DFT results

- monolayer WSe2, etch step Cl2(g) → Cl (held as an anion, near the surface but with no covalent bond to it) + Cl (on 1 Se) (Cl2 breaking its Cl-Cl bond), 1.51 nm² surface cell: transition-state theory on rev-vdW-DF2//r2SCAN+rVV10 (remark: not checked against measurements) log10 of the rate of crossing the barrier in s⁻¹ (from the gas at 1 Torr, per free site, 25 °C) -9.3, log10 of the rate of crossing the barrier in s⁻¹ (from the gas at 1 Torr, per free site, 250 °C) -4.1, log10 of the rate of crossing the barrier in s⁻¹ (from the gas at 1 Torr, per free site, 600 °C) -1.2, log10 of the rate constant of crossing the barrier in s⁻¹ (from the adsorbed state, 25 °C) -4.4, log10 of the rate constant of crossing the barrier in s⁻¹ (from the adsorbed state, 250 °C) 2.8, log10 of the rate constant of crossing the barrier in s⁻¹ (from the adsorbed state, 600 °C) 6.6
- 4H-SiC in P6_3mc, gallium–titanium defect pair (GaSi–TiSi), 4H polytype, charge 0, spin 1/2, on the hexagonal site of Si and the quasi-cubic site of Si, about Cs symmetry, nucleus: Ga with 4 C at 1.98 to 2.05 Å, part of the defect, 2.02 Å from the atom with the most spin: hybrid DFT (HSE06) (remark: probably depends on the cell's size; the isotropic part lacks core polarization) isotropic ⁶⁹Ga hyperfine coupling a -134 MHz, axial ⁶⁹Ga hyperfine coupling b (A∥ = a + 2b) 25.7 MHz